Calculated properties

| compound | system | theory | remark | result |
|---|---|---|---|---|
| pristine AlN (101̄0) facet | surface Al atom (bonded to 3 N, and to F of the adsorbate; 0.2 Å above the adsorbate-free surface's top heavy atom) beside reacted MoF6 (split into F4Mo (on Al and N) and 2 × F (on Al)), 1.08 nm⁻² coverage | r²SCAN on r²SCAN+rVV10 geometries | other products may be lower | initial-state Bader charge of Al (no core hole) 2.43 e; Bader charge on Al in the core-hole state, including the charge of the hole 2.78 e |
| α-cristobalite SiO2(101) with 4.9 single silanols per nm² | Al atom (in CH3AlClO3; bonded to C and Cl, and to 2 O of the surface) of the adsorbed product of the step O-AlMeCl* + O3 → O-AlCl(CH2-OOOH)* (earlier: AlMe2Cl monomer binds at O-H and loses Me as CH4), coverage 0.61 per nm² | r²SCAN on r²SCAN+rVV10 geometries | the product may have lower forms | initial-state Bader charge of Al (no core hole) 2.41 e; Bader charge on Al in the core-hole state, including the charge of the hole 2.67 e; screening electrons gained by the adsorbate with the core hole (Bader count, which overstates charge transfer) 0.25 |
| clean surface of Al₂O₃ in the amorphous phase | surface Al atom (bonded to 4 O, and to Cl of the adsorbate; 1.0 Å below the adsorbate-free surface's top heavy atom) beside reacted ZrCl4 (split into Cl3Zr (on Al and O) and Cl (on Al)), 0.90 nm⁻² coverage | r²SCAN on r²SCAN+rVV10 geometries | one small patch, and a learned potential made the glass; other products may be lower | initial-state Bader charge of Al (no core hole) 2.48 e; Bader charge on Al in the core-hole state, including the charge of the hole 2.87 e |
| clean (111) surface of aluminum | surface Al atom (bonded to H and 7 Al; 0.2 Å above the adsorbate-free surface's top heavy atom) beside the adsorbed product of the step H2O → OH* + H* (H2O dissociates at a bond to H), 0.91 nm⁻² coverage | r²SCAN on r²SCAN+rVV10 geometries | the product may have lower forms | initial-state Bader charge of Al (no core hole) 0.69 e; Bader charge on Al in the core-hole state, including the charge of the hole -0.77 e |
| bare Ge(100), with buckled dimers (p(2×2)) | Al atom (in C2H6Al; bonded to 2 C, and to 2 Ge of the surface) of the adsorbed product of the step AlMe3 → AlMe2* + Me*, coverage 0.78 per nm² | r²SCAN on r²SCAN+rVV10 geometries | the product may have lower forms | initial-state Bader charge of Al (no core hole) 2.11 e; Bader charge on Al in the core-hole state, including the charge of the hole 1.51 e; screening electrons gained by the adsorbate with the core hole (Bader count, which overstates charge transfer) 1.10 |
| Ti₃AlC(001)/monoclinic HfO₂(001)/Ti₃AlC(001) | Al atom (bonded to 8 Ti at 2.63 to 2.84 Å and 1 Nb at 2.65 Å; bonded to the added Nb; 0.3 Å into the electrode from the electrode's outer plane) at Nb on Hf's site (2.2 Å into the monoclinic HfO2(001) from the electrode's outer plane) in a stack | r2SCAN | one small model of the interface; the stack's own moments are left out | ground-state atoms-in-molecules (AIM) charge on Al -0.71 e |